DFT results

Within PET-OMAD-S (machine-learned potential), the (11-20) surface plane of rhombohedral PdBaGe₂ (R-3m) (d_slab = 8.6 Å) is found to have a specific surface energy of 0.71 J m⁻².